At the HSE06@PBE level, rock-salt ZnO (at 3 GPa) shows a theoretical bandgap energy of 2.82 eV. In the lab, ZnO (phase not stated) at ambient pressure shows a band gap of 3.2 eV (probably optical gap).